Calculated properties

r²SCAN gives orthorhombic Zn-Ga-Al compound ZnGaAl (space group Amm2, No. 38) a N(E_F) of 0.33 per eV per atom.
r2SCAN+rVV10 gives Sc2Br2Cl (space group C2/m) a nearest-neighbour Sc–Cl distance of 2.49 Å and a nearest-neighbour Sc–Br distance of 2.64 Å.
r2SCAN+rVV10 gives monoclinic Cl₄Cs₂F₂Hf (space group C2/m, No. 12) an unsigned quadrupole coupling constant (QCC) of Hf of 3019 MHz, a frequency of the uppermost Hf NQR line of 647 MHz, a fluorine electric field gradient (V_zz) of 1.51 ×10²¹ V/m² and a F-site field-gradient asymmetry parameter of 0.29.
r²SCAN predicts that tetragonal Co-Zn compound Co₂Zn (space group I4/mmm, No. 139) has an ε_2^inter(3 eV) of 9.9 and an ε_2^inter(5 eV) of 7.0.
r2SCAN+rVV10 gives tetragonal ordered TlI₀.₈Cl₀.₂ (space group I4, No. 79) a hole eff. mass (ab plane) of 0.52 mₑ and a m*_h,∥c of 0.43 mₑ.
r²SCAN gives monoclinic Co-Ni-Pt compound CoNi₃Pt (space group P2₁/m, No. 11) a mean atoms-in-molecules (AIM) basin volume for Co of 10.6 Å3, a mean atoms-in-molecules (AIM) basin volume for Ni of 10.5 Å3 and a mean atoms-in-molecules (AIM) basin volume for Pt of 16.2 Å3.
r2SCAN+rVV10 gives MnAl2Te4 (space group Pnma) a calculated lowest direct bandgap of 0.99 eV and a calculated band gap in the presence of spin-orbit coupling of 0.85 eV.
r²SCAN gives orthorhombic Ca-Y-Pt compound CaY₃Pt₂ (space group Pmc2₁, No. 26) a wavelength of the reflectance dip of 400 nm and a dip reflectance of 28 %.
HSE predicts that monoclinic Ga₂Al₃O₈ (gallium aluminum oxide) (space group C2/m, No. 12) has a calculated E_g of 0.00 eV.
r2SCAN+U gives tetragonal K₂CuPdF₆ (potassium copper palladium fluoride) (space group I4/mmm, No. 139) a calculated E_g of 1.50 eV.
r²SCAN gives tetragonal La₂O₅S₂Zr₂ (space group I4/mmm, No. 139) a Pugh's ductility index (B/G) of 2.42, a longitudinal speed of sound of 6.25 km s⁻¹, a shear sound velocity of 3.23 km s⁻¹, an average sound velocity of 3.61 km s⁻¹, a Debye temperature T_D of 411 K and a κ_min of 1.0 W m-1 K-1.
r2SCAN+rVV10 shifted to the HSE06 gap gives monoclinic C₄H₅ClN₂O₄ (space group P2₁/c, No. 14) a long-wavelength limit of the optical refractive index n_∞ of 1.69, an optical dielectric constant of 2.86, an optical constant n at 589 nm of 1.72, an optical birefringence (λ → ∞) of 0.232, a birefringence value (Δn) at λ = 589 nm of 0.251 and an Abbe no. of 38.
r2SCAN+rVV10 predicts that monoclinic As₂LiRbSi (space group C2/m, No. 12) has a nearest-neighbour Si–As distance of 2.34 Å, a nearest-neighbour Li–As distance of 2.46 Å and a nearest-neighbour Rb–As distance of 3.46 Å.
r2SCAN+rVV10 predicts that Rb3NaMg2Br8 (space group P-3m1) has a density of states effective mass for electrons of 0.36 mₑ, a N_C (300 K) of 5.5e+18 per cm³, an energy separation to the next conduction band of 1.65 eV, a hole effective mass of 4.1 mₑ, a hole DOS mass m_dh of 5.7 mₑ and an effective valence band density of states (300 K) of 3.4e+20 per cm³.
r²SCAN predicts that tetragonal Ta-V-Ru compound TaV₄Ru₅ (space group P4/mmm, No. 123) has a volume magnetization μ_0M of 0.13 T and a spin polarisation P(E_F) of 49 %.
r2SCAN+rVV10 predicts that orthorhombic CH₃CsN₂O (space group P2₁2₁2₁, No. 19) has an electron band mass of 0.81 mₑ.